Simulation summary

We ran DFT (PBEsol) on the band of the bend of OH bonded to Si (the 3rd highest in wavenumber of 3 such; one mode per cell) at the reacting site before the step Ge-O-H* + Hf(NMe2)4 → Ge-O-Hf(NMe2)3* + HNMe2 (earlier: GeCl4 binds at O-H and loses Cl as HCl, then H2O replaces the grafted group's Cl with OH, releasing HCl (three times)) on α-cristobalite SiO2(101) with 4.9 single silanols per nm² (1.6 nm² cell) (remark: such values missed their lab check in r2SCAN+rVV10) and found that its harmonic vibrational frequency is 941 1/cm. We ran r²SCAN+rVV10 on the band of the antisymmetric N-H stretch of hydrogen-bonded NH2 bonded to Si (one mode per cell) at the reacting site before the step N-H* + Hf(NMe2)4 → N-Hf(NMe2)3* + HNMe2 on amorphous Si$_3$N$_4$ with surface NH$_2$ (4.3 nm⁻²) and NH (4.3 nm⁻²) (cell area 1.2 nm²) (remark: such values missed their lab check in r2SCAN+rVV10; one small patch, and a learned potential made the glass) and found that its harmonic vibrational frequency is 3643 1/cm and its vibrational wavenumber in the harmonic approximation with hydrogen exchanged for deuterium is 2690 1/cm. When the band of the wag of NH2 bonded to Si (4 modes per cell) at the reacting site before the step N-H* + HfCl4 → N-HfCl3* + HCl on Si(100)-2×1 saturated with one NH$_2$ and one H per dimer (NH$_2$ groups aligned on one side of the row) (cell area 1.2 nm²) is calculated with rev-vdW-DF2, the mean harmonic wavenumber weighted by IR intensity is 523 1/cm. When the band of the rock of CH3 bonded to Si (mixed with the antisymmetric Si-C stretch of CH3 bonded to Si; the lower in wavenumber of 2 such; 2 modes per cell) at the reacting site after the step O-H* + SiMe3(NMe2) → O-SiMe3* + HNMe2 on hydroxyl-terminated monoclinic HfO$_2$($\bar{1}$11) with 2.3 terminal and 2.3 bridged OH per nm² (cell area 1.3 nm²) is calculated with r²SCAN+rVV10 (remark: such values missed their lab check in r2SCAN+rVV10; the product may have lower forms), the mean harmonic wavenumber weighted by IR intensity is 748 1/cm and the vibrational wavenumber in the harmonic approximation with hydrogen exchanged for deuterium is 614 1/cm.